Calculated properties

amorphous InGaZnO4 (cooled at 3 K/ps), O atom (bonded to 3 In and 1 Zn; 2.64 Å from the defect) at an O vacancy (charge +2; the missing O was bonded to 2 In and 1 Ga; nearest metals In at 2.5 Å, In at 2.6 Å, Ga at 2.6 Å, Ga at 3.2 Å and Zn at 3.2 Å)
functional: DFT (r2SCAN)
remark: not checked against measurements; a learned potential made the glass; without the cell's charged background, about 0.2 eV higher per unit of positive charge; with the core hole its sign may differ
initial-state O 1s binding energy relative to the average for oxygen in the defect-free film: -0.01 eV
O 1s BE shift (initial state only, same atom, defective minus pristine): 0.28 eV

amorphous In-Ga-Zn oxide (In:Ga:Zn = 3:1:2), O atom (bonded to 3 In and 1 Zn; 3.26 Å from the defect) at interstitial H (charge +1; as a hydroxyl; nearest metals Ga at 2.4 Å, In at 2.6 Å, In at 2.6 Å, Zn at 2.7 Å and In at 2.8 Å)
functional: DFT (r2SCAN)
remark: not checked against measurements; a learned potential made the glass; without the cell's charged background, about 0.2 eV higher per unit of positive charge; with the core hole its sign may differ
initial-state O 1s binding energy relative to the average for oxygen in the defect-free film: 0.10 eV
O 1s BE shift (initial state only, same atom, defective minus pristine): 0.25 eV